DFT results

compound  system  theory  remark  electronic energy of the triplet relative to the singlet [eV]
gaseous IrOF4⁺  singlet, cation of: tetrafluorooxoiridium  PBE0-D3(BJ)//ωB97X-D3(BJ)  -  0.42
gaseous IrO2F  name: fluorodioxoiridium  r2SCAN-D4//ωB97X-D3(BJ)  -  0.20
gaseous Ir(CO)⁻  singlet, anion of: carbonyliridium  PBE0-D3(BJ)//ωB97X-D3(BJ)  -  0.51
gaseous CrO2Br⁺  singlet, cation of: bromodioxochromium  PBE0-D3(BJ)//ωB97X-D3(BJ)  a ground state's spin is unsure  0.09
gaseous WI5⁺  singlet, cation of: tungsten pentaiodide  r2SCAN-D4//ωB97X-D3(BJ)  a ground state's spin is unsure; the ion may have a lower form  0.29
gaseous Hf(SH)⁺  singlet, cation of: (sulfanyl)hafnium  B2GP-PLYP-D3(BJ)//ωB97X-D3(BJ)  -  0.25
gaseous C6F5⁺  singlet, cation of: pentafluorophenyl radical  B2GP-PLYP-D3(BJ)//ωB97X-D3(BJ)  a ground state's spin is unsure  0.01
gaseous Pt(O2CH)⁻  singlet, rearranged, anion of: (formato)platinum  r2SCAN-D4//ωB97X-D3(BJ)  -  0.36
gaseous Ga(acac)2⁻  singlet, rearranged, anion of: bis(acetylacetonato)gallium  r2SCAN-D4//ωB97X-D3(BJ)  -  0.54
gaseous MoO2(OEt)⁻  singlet, anion of: ethoxodioxomolybdenum  PBE0-D3(BJ)//ωB97X-D3(BJ)  -  0.12
gaseous Mo(NtBu)2Me⁻  singlet, anion of: bis(tert-butylimido)(methyl)molybdenum  ωB97M-V//ωB97X-D3(BJ)  a ground state's spin is unsure  0.09
gaseous Ti(OH)3⁻  singlet, anion of: trihydroxotitanium  r2SCAN-D4//ωB97X-D3(BJ)  -  0.16
gaseous Cu(NH2)(acac)⁺  singlet, cation of: (acetylacetonato)(amido)copper  PBE0-D3(BJ)//ωB97X-D3(BJ)  a ground state's spin is unsure  0.25
gaseous Y(MeCp)2⁻  singlet, anion of: bis(methylcyclopentadienyl)yttrium  B2GP-PLYP-D3(BJ)//ωB97X-D3(BJ)  -  0.11
gaseous ZrCl2(OiPr)⁻  singlet, anion of: dichloro(isopropoxo)zirconium  ωB97M-V//ωB97X-D3(BJ)  -  0.27
gaseous ZrO(OH)⁻  singlet, anion of: hydroxooxozirconium  ωB97M-V//ωB97X-D3(BJ)  -  0.61